Calculated properties

fluorinated m-HfO2(-111) slab with 18.3 F atoms per nm² of surface, F atom (bonded to W; F-W 1.83 Å; one of 4 alike) of intact adsorbed WF6, surface coverage 0.76 nm⁻² | HSE06 ΔSCF on r2SCAN+rVV10 geometries (remark: its lab check passed, but had no case like this; the surface is metastable, as it has a lower form; a bond of the surface opens) | F 1s binding energy (referenced to the vacuum level of the adsorbate-free surface, calibrated to one measured line) 693.36 eV